Calculated properties

evGW@r2SCAN gives ZnHgCdBeS₄ (Pm) a calculated E_gap of 2.76 eV.